Computed values

Within TPSS, YInGaAlN4 (Pm) (remark: doubtful: it includes the strain energy of another functional's geometry) is found to have an energy of mixing ΔE_mix (reference states: YGa₂AlN₄ and YIn₂AlN₄, both in space group Pmm2) of 0.472 meV/atom.